Simulation summary

When GaZn3La4 (R-3m) is calculated with r2SCAN+SOC (remark: doubtful: it includes the strain energy of another functional's geometry), the ΔE_f is -0.41 eV atom⁻¹.

When ordered Cd0.625Hg0.375O (P1) is calculated with r2SCAN+D3(BJ), the ΔE_f is -0.94 eV atom⁻¹.

We ran SevenNet-l3i5 (machine-learned potential) on NbTiO4 (I41md) and found that its ΔE_f is -2.71 eV atom⁻¹.

We ran PET-OMat-S (machine-learned potential) on Pt6Mg2B (Fm-3m) and found that its ΔE_f is -0.68 eV atom⁻¹.

When Al2AgSrSi (Imm2) is calculated with PET-MAD-S 1.6 (machine-learned potential), the ΔE_f is -0.33 eV atom⁻¹.

We ran PBEsol on Ga2NiLu (Cmcm) and found that its ΔE_f is -0.68 eV atom⁻¹.

We ran rev-vdW-DF2 on a 2D slab of Ta5Te2 (I4/mmm) (layer count 1) (remark: doubtful: it includes the strain energy of another functional's geometry) and found that its ΔE_f is -0.09 eV atom⁻¹.

We ran HSE06 on ZnPt5Sc2 (Pbam) (remark: doubtful: it includes the strain energy of another functional's geometry) and found that its ΔE_f is -1.24 eV atom⁻¹.

We ran OFR2 on Sn2Zn2Ca (I4/mmm) (remark: doubtful: it includes the strain energy of another functional's geometry) and found that its ΔE_f is -0.27 eV atom⁻¹.

When ordered Ga0.5Al0.5P (R-3m) is calculated with r2SCAN+D4, the ΔE_f is -0.39 eV atom⁻¹.

We ran HSE06 on Ir2WNb3Ta4 (Amm2) and found that its ΔE_f is -0.36 eV atom⁻¹.

When AgCuCl8 (C2) is calculated with vdW-DF-cx (remark: doubtful: it relaxed to a cell whose proportions differ from the given one's by over 8%), the ΔE_f is -0.52 eV atom⁻¹.

We ran r²SCAN on GaIn2Sc6Al3N12 (P-1) and found that its ΔE_f is -1.38 eV atom⁻¹.

When SnPb3Se4 (Cmmm) is calculated with optB86b-vdW, the ΔE_f is -0.56 eV atom⁻¹.

We ran MS0 on InRh3 (I4/mmm) (remark: doubtful: it includes the strain energy of another functional's geometry) and found that its ΔE_f is -0.18 eV atom⁻¹.

We ran HSE06 on PbMg2S3 (P-3m1) and found that its ΔE_f is -1.19 eV atom⁻¹.